DFT results

rev-vdW-DF2 gives D022 TaAl3 in I4/mmm a density of states within about 0.2 eV of the Fermi energy of 0.160 states/eV per atom and a mean carrier speed at the Fermi energy of 3.446 10⁵ m/s.
DFT-PBE predicts that A15 V3Sn has a density of states within about 0.2 eV of the Fermi energy of 1.469 states/eV per atom.